Calculated properties

baddeleyite-type HfO2, Ta_i center, charge -2, spin 1/2, about C1 symmetry, nucleus: O with 4 Hf at 2.15 to 2.27 Å and 1 Ta at 2.22 Å, 2.22 Å from the atom with the most spin; PBEsol on HSE06 geometries (remark: this charge is never the stable one; the sign means little, as η is near 1); ¹⁷O quadrupole coupling constant: 1.64 MHz
alpha-quartz SiO2, Cu_i-C_Si complex, charge +2, spin 1/2, about C1 symmetry, nucleus: O with 1 Si at 1.61 Å and 1 Cu at 1.80 Å, 1.8 Å from the atom with the most spin; r2SCAN on HSE06 geometries (remark: the sign means little, as η is near 1); ¹⁷O quadrupole coupling constant: -4.88 MHz
wurtzite ZnO (P63mc), V_Zn-Sn_Zn complex, charge +2, spin 1, about Cs symmetry, nucleus: O with 4 Zn at 1.95 to 1.99 Å, 3.02 Å from the atom with the most spin, mean of 2 alike; r2SCAN on HSE06 geometries; ¹⁷O quadrupole coupling constant: -0.77 MHz; spin density integrated over the atom's Voronoi cell: 0.043 electrons
alpha-Al2O3 (R-3c), As on Al's site, charge -3, spin 1/2, about C1 symmetry, nucleus: O with 3 Al at 1.77 to 1.91 Å and 1 As at 2.01 Å, 2.01 Å from the atom with the most spin; r2SCAN on HSE06 geometries (remark: this charge is never the stable one); ¹⁷O quadrupole coupling constant: -1.70 MHz; spin density integrated over the atom's Voronoi cell: 0.055 electrons
InGaZnO4 (P2/m), Al on Zn's site next to N on O's site, Ga and Zn ordered in rows, charge +1, spin 1/2, on the O site with 2 Ga and 2 Zn at a mean 2.03 Å, about Cs symmetry, nucleus: O with 2 Ga at 1.92 Å, 1 Zn at 2.03 Å and 1 Al at 2.22 Å, 2.79 Å from the atom with the most spin; r2SCAN on HSE06 geometries; ¹⁷O quadrupole coupling constant: 3.78 MHz; spin density integrated over the atom's Voronoi cell: 0.026 electrons
4H-SiC (P63mc), O on C's site next to O on C's site, 4H polytype, charge -1, spin 1/2, on the hexagonal site of C and the hexagonal site of C, about C1 symmetry, nucleus: O with 3 Si at 1.67 to 1.92 Å, part of the defect, 1.86 Å from the atom with the most spin; r2SCAN on HSE06 geometries; ¹⁷O quadrupole coupling constant: 3.82 MHz; spin density integrated over the atom's Voronoi cell: 0.029 electrons
anatase TiO2 (I41/amd), Ge on Ti's site, charge +1, spin 1/2, about Cs symmetry, nucleus: O with 1 Ge at 1.97 Å and 2 Ti at 2.09 to 2.30 Å, with the most spin; r2SCAN on HSE06 geometries; ¹⁷O quadrupole coupling constant: -11.9 MHz; spin density integrated over the atom's Voronoi cell: 0.793 electrons
HfZrO4 (Pc), N on O's site, polar orthorhombic phase, Hf and Zr in alternate (001) planes, charge 0, spin 1/2, on the O site with 2 Hf and 1 Zr at a mean 2.11 Å, about C1 symmetry, nucleus: O with 2 Zr at 2.13 to 2.26 Å and 2 Hf at 2.14 to 2.24 Å, 2.78 Å from the atom with the most spin; r2SCAN on HSE06 geometries (remark: this charge is never the stable one); ¹⁷O quadrupole coupling constant: -1.61 MHz; spin density integrated over the atom's Voronoi cell: 0.028 electrons